First-principles data

Compound, Symmetry, System, experiment, Theory, Remark, Result
fluorite CaF₂, -, -, thermal conductivity 9.71 W/(m K) (298 K), r2SCAN, -, lowest zone-centre optic mode frequency (negative when imaginary) 272.7 cm-1; average lattice thermal conductivity at 300 K 12.38 W/m-K
Rb₂VCl₃F, "Immm, orthorhombic", [001] axis strained uniaxially by +2.4%, -, PBEsol, not the ground state, lowest zone-centre optic mode frequency (negative when imaginary) 46.26 cm-1
chalcopyrite CuGaSe₂, -, -, -, PBEsol, -, lowest zone-centre optic mode frequency (negative when imaginary) 63.22 cm-1
Ta₅W₄, "P-3m1, trigonal", -, -, PET-MAD-S 1.6 (machine-learned potential), -, lowest zone-centre optic mode frequency (negative when imaginary) 73.49 cm-1
double perovskite Sr₂AlTaO₆, "Fm-3m, cubic", [001] axis strained uniaxially by -2.4%, -, r2SCAN, -, lowest zone-centre optic mode frequency (negative when imaginary) -34.70 cm-1
Rb₂InGaH₄, "Amm2, orthorhombic", -, -, PBEsol, -, lowest zone-centre optic mode frequency (negative when imaginary) 61.83 cm-1
SbGaTe3, P21/m, -, -, rVV10, -, lowest zone-centre optic mode frequency (negative when imaginary) 17.53 cm-1
Hg₂Mg₄SeTe₅, "P3m1, trigonal", [11-20] axis strained uniaxially by -1.6%, -, PBEsol, -, lowest zone-centre optic mode frequency (negative when imaginary) 14.80 cm-1
orthorhombic LaGaO₃, -, shear strain of +4.5% between the [001] and [010] directions, -, PET-MAD-S 1.6 (machine-learned potential), -, lowest zone-centre optic mode frequency (negative when imaginary) 55.43 cm-1
Sr2La2Ag2SeS5, Cm, -, -, PBEsol, -, lowest zone-centre optic mode frequency (negative when imaginary) 30.93 cm-1
Lu₄SnC₂P, "P-6m2, hexagonal", -, -, PET-OMat-S (machine-learned potential), -, lowest zone-centre optic mode frequency (negative when imaginary) 43.71 cm-1
Cu3Au-type Pt₃Cd, -, ε_biax = +1.6% in the (001) plane, -, PET-MAD-S 1.6 (machine-learned potential), -, lowest zone-centre optic mode frequency (negative when imaginary) 98.42 cm-1
Ge5SSeTe3, Cm, "+2% biaxial strain in the (001) plane, other dimensions held", -, PET-OMAD-S (machine-learned potential), -, lowest zone-centre optic mode frequency (negative when imaginary) 37.51 cm-1
Ag₃PO₄, "P-3m1, trigonal", [11-20] axis strained uniaxially by +0.5%, -, PET-OMAD-S (machine-learned potential), -, lowest zone-centre optic mode frequency (negative when imaginary) 48.68 cm-1
Nb2W5, R-3m, -0.5% biaxial strain in the (0001) plane, -, HSE06, "doubtful: differences from other cells or methods may come from unequal k-meshes, smearings or other settings", lowest zone-centre optic mode frequency (negative when imaginary) 144.5 cm-1
YInSc₂Te₂, "P4mm, tetragonal", ε_biax = +0.8% in the (001) plane, -, r2SCAN, -, lowest zone-centre optic mode frequency (negative when imaginary) 26.88 cm-1
RbKAu₂SeS, "Amm2, orthorhombic", ε_biax = -1% in the (001) plane, -, r2SCAN, -, "lowest zone-centre optic mode frequency (negative when imaginary) 30.82 cm-1; orientationally averaged electronic relative permittivity εr,∞ 4.401; n_avg (long-wavelength limit, mean over directions) 2.098"
hcp Ru, P63/mmc, +3% uniaxial strain along [11-20], -, rev-vdW-DF2, -, lowest zone-centre optic mode frequency (negative when imaginary) 191.4 cm-1
NiB₄, "R-3m, rhombohedral", ε_biax = +1% in the (0001) plane, -, HSE06, -, lowest zone-centre optic mode frequency (negative when imaginary) 280.9 cm-1
Mg2Si, Fm-3m, -1% biaxial strain in the (111) plane, -, PBEsol+D3(BJ), -, lowest zone-centre optic mode frequency (negative when imaginary) 293.0 cm-1
Hf3Zn2In, P4/mmm, -, -, PBEsol, -, lowest zone-centre optic mode frequency (negative when imaginary) 63.22 cm-1
RbLi₂BiBr₃Cl₃, "P1, triclinic", ε_biax = -0.5% in the (100) plane, -, r2SCAN, -, "lowest zone-centre optic mode frequency (negative when imaginary) 38.24 cm-1; orientationally averaged electronic relative permittivity εr,∞ 2.939; n_avg (long-wavelength limit, mean over directions) 1.714"
HfRhAu₂, "P4/mmm, tetragonal", -, -, PBEsol, -, lowest zone-centre optic mode frequency (negative when imaginary) 81.31 cm-1
Ba₃Lu₄O₉, "R32, rhombohedral", shear strain of +3.6% between the [11-20] and [1-100] directions, -, r2SCAN, -, "lowest zone-centre optic mode frequency (negative when imaginary) 24.47 cm-1; orientationally averaged electronic relative permittivity εr,∞ 4.027; n_avg (long-wavelength limit, mean over directions) 2.007"